Simulation summary

Si (silicon), C substitutional (C(Si)), neutral charge state by r²SCAN → C displacement from the ideal lattice site 0.00 Å
rutile SnO2 (P42/mnm), C on Sn's site, neutral, C relaxed off the site, like an interstitial beside a vacancy by r²SCAN → C displacement from the ideal lattice site 1.23 Å
β-Ga2O3 (C2/m), C on Ga's site, tetrahedral Ga site, charge +1, C relaxed off the site by r²SCAN → C displacement from the ideal lattice site 0.56 Å
BN (F-43m), C on N's site, charge -1 by r²SCAN → C displacement from the ideal lattice site 0.00 Å
AlSb (F-43m), C on Al's site, charge +1 by r²SCAN → C displacement from the ideal lattice site 0.00 Å
zinc-blende GeSi, C on the Ge site (C(Ge)), ordered structure, neutral charge state by r²SCAN → C displacement from the ideal lattice site 0.00 Å